At the PBEsol+D3(BJ) level, the (11-20) surface plane of Na3LaCl6 [R-3, No. 148] (3.5 Å film) shows an E_vac − E_VBM of 6.77 eV. According to HSE06, the (010) surface plane of Cu2CdGeSeTe3 [Cm, No. 8] (4.3 Å film) has an E_vac − E_VBM of 5.78 eV. According to r²SCAN, the (100) surface plane of Sr3SeTe2 [Immm, No. 71] (9.1 Å film) has an E_vac − E_VBM of 4.44 eV. At the PBEsol level, the (110) surface plane of Rb2KOCl [Cmcm, No. 63] (11.8 Å film) shows an E_vac − E_VBM of 2.02 eV. At the HSE06 level, a film with its surfaces parallel to the (100) planes of Sr2In2O5 (about 14 Å thick (on the ordered crystal's own axes)) shows an E_vac − E_VBM of 4.65 eV. At the r2SCAN+rVV10 level, a freestanding sheet of SnSSe [C2/c, No. 15] (2 layers) shows an E_vac − E_VBM of 6.62 eV. According to r2SCAN+D4, the (10-10) surface plane of Cs2CaCdI6 [P-3m1, No. 164] (7.1 Å film) has an E_vac − E_VBM of 5.71 eV. According to HSE06, the (11-20) surface plane of MgBiO3 [R-3, No. 148] (8.4 Å film) has an E_vac − E_VBM of 6.66 eV. At the WC level, the (010) surface plane of Sr2CaIn2As4 [C2/m, No. 12] (8.5 Å film) shows an E_vac − E_VBM of 3.43 eV. According to r²SCAN, the (001) surface of HgPb2Br4 [C2/m] (21.7 Å film) has an E_vac − E_VBM of 6.72 eV. According to PBEsol, the (100) surface of CsRbSb2S4 [C2] (7.9 Å film) has an E_vac − E_VBM of 4.05 eV. According to HSE06, Hf(Ti)^0 in a sheet of Hf2TiSe6 (36-atom cell) has an E_vac − E_VBM of 5.97 eV. According to r²SCAN, a freestanding sheet of CoS2O6F2 [P-3, No. 147] (1 layer) has an E_vac − E_VBM of 6.44 eV. According to r2SCAN+rVV10, a sheet of SnPO3F [P21/c] (2 layers) has an E_vac − E_VBM of 6.73 eV. At the WC level, the (110) surface plane of MgHN [Ama2, No. 40] (7.0 Å film) shows an E_vac − E_VBM of 4.57 eV. According to HSE12, the (010) surface of In2Al3PAs4 [Cm] (4.1 Å film) has an E_vac − E_VBM of 6.16 eV. According to r2SCAN+D3(BJ), a freestanding sheet of In3SeF7 [P3m1, No. 156] (2 layers) (remark: doubtful) has an E_vac − E_VBM of 7.60 eV. At the r2SCAN+D3(BJ) level, the (100) surface of RbLiBr2 [Immm] (4.3 Å film) shows an E_vac − E_VBM of 6.37 eV. According to PBEsol, the (100) surface plane of CsKS [P4/nmm, No. 129] (10.1 Å film) has an E_vac − E_VBM of 2.94 eV. According to r2SCAN+rVV10, the (110) surface of Zn2OS [I-42d] (7.0 Å film) has an E_vac − E_VBM of 6.20 eV. According to r2SCAN+rVV10, a freestanding sheet of In2PbF4 [I4/mmm, No. 139] (1 layer) has an E_vac − E_VBM of 5.52 eV. At the rev-vdW-DF2 level, the (100) surface plane of Rb2SrSnTe4 [I-42m, No. 121] (13.0 Å film) shows an E_vac − E_VBM of 5.25 eV. At the HISS+SOC level, the (110) surface plane of cubic BaF2 (10.9 Å film) shows an E_vac − E_VBM of 8.58 eV. At the r²SCAN level, the (100) surface plane of Cd5S3Se2 [Imm2, No. 44] (8.4 Å film) shows an E_vac − E_VBM of 6.15 eV. According to HSE06, the (11-20) surface of Zn3S2Te [P3m1] (5.9 Å film) has an E_vac − E_VBM of 6.18 eV. At the vdW-DF3-opt2 level, the (100) surface of Al5P2Sb3 [Imm2] (8.3 Å film) shows an E_vac − E_VBM of 5.35 eV. At the PBEsol level, the (100) surface plane of MnNbO4 [I-4m2, No. 119] (3.9 Å film) shows an E_vac − E_VBM of 6.42 eV. At the vdW-DF3-opt2 level, the (010) surface plane of Ga2Al3As5 [Cm, No. 8] (8.0 Å film) shows an E_vac − E_VBM of 5.38 eV. According to HISS+SOC, the (001) surface of PbVO3Cl [Pnma] (3.6 Å film) has an E_vac − E_VBM of 8.26 eV. At the r2SCAN+SOC level, the (0001) surface of In2Te [P-3m1] (5.5 Å film) shows an E_vac − E_VBM of 4.44 eV. At the r²SCAN level, the (001) surface plane of Tl2CdGeSe4 [I-42m, No. 121] (13.4 Å film) shows an E_vac − E_VBM of 5.45 eV. According to PBEsol, the (11-20) surface of TlMnSbI6 [P312] (11.3 Å film) has an E_vac − E_VBM of 5.54 eV.